formula  case  functional  remark  ¹⁷O quadrupole coupling constant (C_Q) [MHz]
amorphous InGaZnO₄ with a low mass density of 5.24 g cm⁻³  O atom (bonded to 2 Ga and 1 Zn; 3.88 Å from the defect) at interstitial H (charge +1; as a hydroxyl; nearest metals Zn at 2.6 Å, In at 2.6 Å, In at 2.7 Å, Zn at 2.9 Å and Zn at 3.1 Å)  LAK on r²SCAN geometries  such values missed their lab check; a learned potential made the glass  4.22